| formula | symmetry | theory | C11 [GPa] | C12 [GPa] | C13 [GPa] | C33 [GPa] | C44 [GPa] | C66 [GPa] |
|---|---|---|---|---|---|---|---|---|
| InTi$_2$Hf | No. 123 | r2SCAN | 148 | 78.4 | 80.9 | 143 | 81.2 | 90.4 |